Within r2SCAN, interstitial F at a Σ5 (310)[001] symmetric tilt grain boundary in C1-structured CoSi₂ (most stable interstitial site that displaces no host atom, one solute atom per 0.89 nm²) (remark: not checked against measurements) is found to have a segregation energy from its most stable form, which pushes one Co off its site into an interstice, in bulk CoSi2 (negative if bound) of -1.30 eV.